First-principles data

GW (G0W0@HSE06) gives CoRh(BO3)2 in R-3 (start: HSE06) a theoretical band gap of 3.54 eV.
DFT (r2SCAN) gives rhombohedral cadmium titanate in R3c a net magnetic moment of 0.00 μB/atom.
TASK gives tetragonal Cs2SrBr4 in I-42d a theoretical band gap of 6.86 eV.
DFT (r2SCAN) predicts that orthorhombic LiBeB4N5 in Cmcm has a theoretical band gap of 4.54 eV.
DFT (r2SCAN) predicts that chalcopyrite AgFeSe2 has a density-of-states mass of the electrons of 1.63 mₑ, an electron mass in the lightest direction of 1.19 mₑ, an electron mass in the heaviest direction of 1.98 mₑ, an electrons' distance to the next band at their edge of 0.18 eV, a density-of-states mass of the holes of 1.23 mₑ and a hole mass in the lightest direction of 0.74 mₑ.
DFT (r2SCAN) gives trigonal TbSiBO5 in P31 a static dielectric constant of 10.9.
DFT (r2SCAN) gives RbBrF4 in I4/mcm a volume of 19.6 Å³/atom.
DFT-PBEsol predicts that cubic IrGaGe in F-43m has a volume of 17.0 Å³/atom.
r2SCAN+rVV10 gives half-Heusler NaMgP in F-43m a formation energy of -0.67 eV/atom.
r2SCAN, of the electrons alone, at long wavelengths predicts that monoclinic Cs2KSc3Hf2S10 in C2/m has a birefringence of 0.500 and a refractive index of 2.263.
r2SCAN, from the optical spectrum gives Li2Pd2Sn in R-3m a plasma energy of the free electrons of 6.40 eV.
linear response in r2SCAN gives cubic Cu2In in Fd-3m an electron-phonon coupling λ of 0.26.
phonons alone in r2SCAN, at 300 K gives tetragonal Mg3Au2Bi in P4/mmm a mean free path of electrons at 300 K in r2SCAN of 8.7 nm.
DFT (r2SCAN) gives TlBa2TeO6 in Fm-3m a density of 7.42 g/cm³, an energy above competing phases of 19 meV/atom, a cohesive energy of 4.52 eV/atom and a states at Fermi level of 0.10 per eV per atom.
DFT (r2SCAN) gives rhombohedral thallium pyrovanadate in R-3m a theoretical least direct gap of 2.83 eV.
vdW-DF-cx gives monoclinic TlNbOBr4 in C2 a volume of 26.9 Å³/atom.
DFT (r2SCAN) gives monoclinic K3(NO2)2I in C2/m a theoretical band gap of 2.86 eV.
r2SCAN+D4 predicts that monoclinic SbNF8 in Cm has a density of 3.16 g/cm³.
DFT-PBEsol gives hexagonal LiPd in P-6m2 a resistivity at 300 K of a square wire 8 nm wide of 7.8 μΩ cm.
HSE06 with spin-orbit coupling gives cubic NaPdAg in F-43m a band gap by HSE06 with spin-orbit coupling of 0.00 eV, an inversion energy by HSE06 (negative if inverted) of -0.09 eV and a topological band gap by HSE06 of 0.00 eV.
r2SCAN+rVV10 with independent particles and HSE06's gap gives cubic Cs2ScGaBr6 in Fm-3m an electronic permittivity by independent particles of 3.81, a Abbe number of 15.0, a spread of the onset of absorption between polarisations of 0.00 eV and an absorption coefficient at 589 nm of 0.00 per μm.
r2SCAN+rVV10 gives orthorhombic cesium dibromochloride in Pnma a change of the mean refractive index with pressure of 60.71 10⁻³ per GPa, a largest stress-optic coefficient of 155.7 per TPa, a largest acousto-optic figure of merit for longitudinal sound of 191.26 10⁻¹⁵ s³/kg and a largest Brillouin figure n⁷p²/ρv of 2010.4 10⁻⁹ m² s/kg.
DFT (r2SCAN) gives La2MnPtO6 in R-3 a mean electron effective mass of 1.58 m_e.
r2SCAN+rVV10 gives orthorhombic thallium lead trichloride in Cmcm a density of 5.74 g/cm³, an energy above competing phases of 32 meV/atom and a cohesive energy of 3.22 eV/atom.